Computed values

- Sn₂Zn₂AsP₃ (C2): HSE06 computed least direct gap 1.40 eV, density 4.75 g/cm³, energy above competing phases 3 meV/atom
- HgCu (Pm3̄m): r²SCAN+rVV10 net moment 0.00 μB/atom